Simulation summary

Compound & System & Theory & Remark & ¹⁷O NMR quadrupolar coupling parameter C_Q [MHz] & EFG tensor asymmetry \\
\hline
amorphous InGaZnO4 & O atom (bonded to 1 In, 1 Ga and 1 Zn; 3.77 Å from the defect) at interstitial H (charge -1; as H on metal; nearest metals Zn at 1.8 Å, In at 2.0 Å, Ga at 2.8 Å, Ga at 3.1 Å and In at 3.2 Å) & DFT (r2SCAN) & such values missed their lab check; a learned potential made the glass; usually not the lowest form at this charge; the sign means little, as η is near 1 & -3.45 & 0.95 \\